We ran r²SCAN molecular dynamics on the recoil ejection of Hf from the surface of amorphous HfO2 with 6.7 OH per nm², then modified (OH replaced by Cl: 1.7 per nm²) (kick along the outward normal to the Hf atom, which has 6 Hf-O and 1 Hf-Cl bonds to the surface and lies 3.57 Å below the highest atom, 1.19 nm² cell at 0 K, one trajectory after a recoil of 12.68 eV, the departing fragment being the kicked atoms with any ligands that hung on them, less any that have broken away) (remark: may be off, as the trajectory didn't conserve energy well; a learned potential made the glass) and found that its rise of the departing fragment at 293.36 fs is 3.51 Å, its rise of the departing fragment at 351.57 fs is 4.01 Å, its rise of the departing fragment at 439.08 fs is 4.50 Å, its rise of the departing fragment at 550.73 fs is 5.00 Å and its rise of the departing fragment at 613.55 fs is 5.51 Å. We ran r²SCAN molecular dynamics on the recoil ejection of Al from the surface of surface obtained by adding 29.0 H atoms per nm² to bare Al(111) (kick along the outward normal to the Al atom, which has 6 Al-H and 1 Al-Al bonds to the surface and lies 1.93 Å below the highest atom, 0.83 nm² cell at 0 K, one trajectory after a recoil of 6.317 eV, the departing fragment being the kicked atoms with any ligands that hung on them, less any that have broken away) and found that its rise of the departing fragment at 8.21 fs is 0.53 Å, its rise of the departing fragment at 17.69 fs is 1.07 Å, its rise of the departing fragment at 27.1 fs is 1.55 Å, its rise of the departing fragment at 37.51 fs is 2.04 Å, its rise of the departing fragment at 48.7 fs is 2.50 Å and its rise of the departing fragment at 65.25 fs is 3.03 Å.